First-principles data

* monoclinic Al4InP5 [Cm], neutral aluminum monovacancy (site 1 of 4), 30-atom supercell: PBE (remark: doubtful: the moment doesn't fit the electron count, so bands are partly filled on this k-mesh) total spin moment m_s of the cell 1.994 Bohr magnetons, highest spin moment of any atom 0.237 Bohr magnetons
* orthorhombic Al3GaAs4 [Amm2], neutral aluminum-on-arsenic antisite defect (next to 4 Al), 32-atom supercell: PBE (remark: doubtful: the moment doesn't fit the electron count, so bands are partly filled on this k-mesh) total spin moment m_s of the cell 1.332 Bohr magnetons, highest spin moment of any atom 0.446 Bohr magnetons
* orthorhombic TiHfPb2O6 [Amm2], neutral hafnium-on-lead antisite defect, 30-atom supercell: r2SCAN (remark: doubtful: the moment doesn't fit the electron count, so bands are partly filled on this k-mesh) total spin moment m_s of the cell 1.2 Bohr magnetons, highest spin moment of any atom 0.537 Bohr magnetons
* monoclinic W2ZnMgO8 [P2], neutral tungsten monovacancy (site 1 of 2), 24-atom supercell: PBE (remark: doubtful: the moment doesn't fit the electron count, so bands are partly filled on this k-mesh) total spin moment m_s of the cell 3.454 Bohr magnetons, highest spin moment of any atom 0.917 Bohr magnetons
* hcp Ru [P63/mmc], Co substituting for Ru, 2.78% Co: PBE (remark: doubtful) total spin moment m_s of the cell 0.799 Bohr magnetons, highest spin moment of any atom 0.825 Bohr magnetons
* Nb2O5, neutral oxygen monovacancy (site 4 of 5) in a sheet, 28-atom supercell: r2SCAN (remark: doubtful) total spin moment m_s of the cell 2 Bohr magnetons
* spinel Ni2GeO4, gallium incorporated on the germanium sublattice, 1 in every 4 substituted: r2SCAN total spin moment m_s of the cell 15 Bohr magnetons, highest spin moment of any atom 1.611 Bohr magnetons
* rhombohedral Al2PAs [R3m], germanium incorporated on the aluminum sublattice (next to 1 As and 3 P), biaxial ε_∥ = -1.2% in (0001) ({111} in cubic indices), 1/14 substitution: PBEsol (remark: doubtful) total spin moment m_s of the cell 0.393 Bohr magnetons, highest spin moment of any atom 0.050 Bohr magnetons
* cubic IrLiCs2C6N6 [Fm-3m], neutral cesium monovacancy, 32-atom supercell: PBEsol (remark: doubtful) total spin moment m_s of the cell 0.334 Bohr magnetons, highest spin moment of any atom 0.056 Bohr magnetons
* Zn2SSe [P-4m2], Sb substituting for S, 1 in 8: PBE (remark: doubtful: the moment doesn't fit the electron count, so bands are partly filled on this k-mesh) total spin moment m_s of the cell 0.855 Bohr magnetons, highest spin moment of any atom 0.151 Bohr magnetons
* tetragonal GeSi2N4 [I-42d], neutral nitrogen self-interstitial, 28-atom supercell: PBE total spin moment m_s of the cell 1 Bohr magnetons, highest spin moment of any atom 0.324 Bohr magnetons
* tetragonal SnTi2PbO6 [P4mm], fluorine incorporated on the oxygen sublattice (1-fold site), dopant: F, 16.7%: r2SCAN total spin moment m_s of the cell 1 Bohr magnetons, highest spin moment of any atom 0.845 Bohr magnetons